Computed values

crystal; symmetry; functional; volume [Å³ per atom]
orthorhombic Cs4AuCl5; Amm2; r2SCAN+rVV10; 32.6